When the (210) surface of Na2S [Pnma] is calculated with r²SCAN+rVV10, the surface energy γ is 0.56 J m-2.

When tetragonal Sn4S5(100) surface [I4/m, No. 87] is calculated with r2SCAN, the surface energy γ is 0.12 J m-2.

We ran r2SCAN on hexagonal ThFeCo4(30-31) surface [P-6m2, No. 187] and found that its surface energy γ is 1.97 J m-2.

When fct FePt(201) surface is calculated with r2SCAN, the surface energy γ is 2.16 J m-2.

When tetragonal Zn2GeSiP4(211) surface [I-4, No. 82] is calculated with r²SCAN+rVV10, the surface energy γ is 1.18 J m-2.

We ran r2SCAN on tetragonal Cs3Te22(100) surface [I4/m, No. 87] and found that its surface energy γ is 0.11 J m-2.

When the (010) surface of Ho3O4Cl [Cmcm] is calculated with r²SCAN+rVV10, the surface energy γ is 1.27 J m-2.

When tetragonal CdAl4Sb4S(312) surface [I-4, No. 82] is calculated with r²SCAN+rVV10, the surface energy γ is 0.64 J m-2.

When rhombohedral Sc3AlO6(21-34) surface [R-3, No. 148] is calculated with r2SCAN, the surface energy γ is 1.51 J m-2.

When trigonal Sr2Mg(CO3)3(10-12) surface [P31c, No. 159] is calculated with r2SCAN, the surface energy γ is 0.67 J m-2.

We ran r2SCAN on orthorhombic K2AgF4(001) surface [Cmce, No. 64] and found that its surface energy γ is 0.26 J m-2.

We ran r2SCAN on orthorhombic ZrMnSi2(103) surface [Immm, No. 71] and found that its surface energy γ is 1.83 J m-2.